Calculated properties

We ran DFT-r2SCAN on a Zn atom (bonded to 4 O; to 6 O without the defect; 2.03 Å from the defect) at an O vacancy (charge 0; the missing O was bonded to 2 In and 2 Zn; nearest metals In at 1.4 Å, Zn at 2.0 Å, Zn at 2.0 Å, Zn at 3.3 Å and Ga at 3.3 Å) in a-InGaZnO₄ model prepared by cooling at 270 K/ps (remark: such values missed their lab check; a learned potential made the glass; the structure isn't a minimum in HSE06; includes a lasting rearrangement of the glass) and found that its electric quadrupole interaction constant C_Q(⁶⁷Zn) is -8.1 MHz and its EFG asymmetry parameter η is 0.40.
When a Zn atom (bonded to 4 O; 3.62 Å from the defect) at an O vacancy holding two H (charge 0; as two H on metals; the missing O was bonded to 3 In and 1 Zn; nearest metals In at 2.1 Å, Zn at 2.1 Å, In at 2.2 Å, In at 2.6 Å and Zn at 2.9 Å) in In-Zn-O in the amorphous phase (In:Zn at. ratio 1:3) is calculated with LAK on r2SCAN geometries (remark: such values missed their lab check; a learned potential made the glass), the electric quadrupole interaction constant C_Q(⁶⁷Zn) is -18.2 MHz.
When a Zn atom (bonded to 4 O at 1.96 to 2.00 Å) (the 2nd highest in coupling of 3 such) in In-Zn-O in the amorphous phase (In:Zn at. ratio 1:2) (defect-free, melt-quenched sample 1) is calculated with DFT-r2SCAN (remark: such values missed their lab check; a learned potential made the glass), the electric quadrupole interaction constant C_Q(⁶⁷Zn) is 16.1 MHz and the EFG asymmetry parameter η is 0.70.
When a Zn atom (bonded to 5 O; 3.52 Å from the defect) at an O vacancy (charge +2; the missing O was bonded to 3 In and 2 Zn; nearest metals In at 2.5 Å, In at 2.5 Å, Zn at 2.5 Å, In at 2.6 Å and Zn at 2.7 Å) in In-Zn-O in the amorphous phase (In:Zn at. ratio 1:5) is calculated with DFT-r2SCAN (remark: such values missed their lab check; a learned potential made the glass; the sign means little, as η is near 1), the electric quadrupole interaction constant C_Q(⁶⁷Zn) is -9.5 MHz and the EFG asymmetry parameter η is 0.90.
We ran LAK on r2SCAN geometries on a Zn atom (bonded to 3 O at 1.90 to 1.94 Å) in amorphous In-Ga-Zn oxide (In:Ga:Zn = 2:1:1) (defect-free, quenched sample 3) (remark: such values missed their lab check; a learned potential made the glass) and found that its electric quadrupole interaction constant C_Q(⁶⁷Zn) is 54.6 MHz.
We ran DFT-r2SCAN on a Zn atom (bonded to 4 O; 2.58 Å from the defect) at interstitial H (charge +1; as a hydroxyl; nearest metals Ga at 2.4 Å, Zn at 2.6 Å, In at 2.6 Å, Ga at 3.1 Å and Ga at 3.5 Å) in non-crystalline In–Ga–Zn oxide with [In]:[Ga]:[Zn] = 1:1:4 (remark: such values missed their lab check; a learned potential made the glass) and found that its electric quadrupole interaction constant C_Q(⁶⁷Zn) is -21.7 MHz and its EFG asymmetry parameter η is 0.24.
We ran HSE06 on r2SCAN geometries on a Zn atom (bonded to 4 O at 1.94 to 2.00 Å) in amorphous In-Ga-Zn oxide (In:Ga:Zn = 4:2:3) (defect-free, quenched sample 5) (remark: such values missed their lab check; a learned potential made the glass) and found that its electric quadrupole interaction constant C_Q(⁶⁷Zn) is -16.0 MHz.
We ran DFT-r2SCAN on a Zn atom (bonded to 4 O and 1 H; to 4 O without the defect; 1.95 Å from the defect) at an O vacancy holding one H (charge -1; as H on metal; the missing O was bonded to 2 Ga and 1 Zn; nearest metals Ga at 1.6 Å, Zn at 2.0 Å, In at 3.0 Å, Zn at 3.2 Å and Zn at 3.4 Å) in non-crystalline In–Ga–Zn oxide with [In]:[Ga]:[Zn] = 1:1:2 (remark: such values missed their lab check; a learned potential made the glass; it may ionize in a larger cell; metals trap two of the electrons, and in HSE06 such forms are almost never as stable as charge +1; includes a lasting rearrangement of the glass) and found that its electric quadrupole interaction constant C_Q(⁶⁷Zn) is -20.0 MHz and its EFG asymmetry parameter η is 0.59.
When a Zn atom (bonded to 4 O; 3.67 Å from the defect) at an O vacancy holding one H (charge +1; as H on metal; the missing O was bonded to 4 Zn; nearest metals Zn at 1.7 Å, Zn at 2.1 Å, Zn at 2.8 Å, Zn at 3.2 Å and Zn at 3.6 Å) in Ga-Zn-O in the amorphous phase (Ga:Zn at. ratio 1:5) is calculated with DFT-r2SCAN (remark: such values missed their lab check; a learned potential made the glass; includes a lasting rearrangement of the glass), the electric quadrupole interaction constant C_Q(⁶⁷Zn) is -12.5 MHz and the EFG asymmetry parameter η is 0.41.
We ran HSE06 on r2SCAN geometries on a Zn atom (bonded to 5 O; 3.76 Å from the defect) at interstitial H (charge +1; as a hydroxyl; nearest metals Ga at 2.5 Å, In at 2.7 Å, Ga at 2.8 Å, In at 3.1 Å and Ga at 3.2 Å) in non-crystalline In–Ga–Zn oxide with [In]:[Ga]:[Zn] = 1:4:1 (remark: such values missed their lab check; a learned potential made the glass; the sign means little, as η is near 1) and found that its electric quadrupole interaction constant C_Q(⁶⁷Zn) is -26.6 MHz.
We ran LAK on r2SCAN geometries on a Zn atom (bonded to 4 O; 3.39 Å from the defect) at interstitial H (charge -1; as H on metal; nearest metals Ga at 1.6 Å, Ga at 2.0 Å, Zn at 2.6 Å, Zn at 3.1 Å and In at 3.3 Å) in non-crystalline In–Ga–Zn oxide with [In]:[Ga]:[Zn] = 2:1:3 (remark: such values missed their lab check; a learned potential made the glass; usually not the lowest form at this charge) and found that its electric quadrupole interaction constant C_Q(⁶⁷Zn) is 16.2 MHz.